DFT results

crystal	symmetry	case	functional	remark	mean phonon scattering rate at 2 THz due solely to defect-induced IFC changes [ns⁻¹]	mean phonon scattering rate at 3 THz due solely to defect-induced IFC changes [ns⁻¹]	mean phonon scattering rate at 4 THz due solely to defect-induced IFC changes [ns⁻¹]	mean phonon scattering rate at 6 THz due solely to defect-induced IFC changes [ns⁻¹]	mean phonon scattering rate at 8 THz due solely to defect-induced IFC changes [ns⁻¹]	mean phonon scattering rate at 12 THz due solely to defect-induced IFC changes [ns⁻¹]
3C-carborundum	F-43m	K-for-C substitution, q = +3, n_def = 1 × 10²⁰ cm⁻³, no scattering by free carriers	HSE06 (partly with r²SCAN force constants) + T-matrix and Boltzmann transport	the same calculation in r2SCAN missed its lab check on dopants that give free carriers; the defect's scattering is probably a little low; from a small supercell, whose images affect the defect strongly	0.63	5.4	95	69	150	170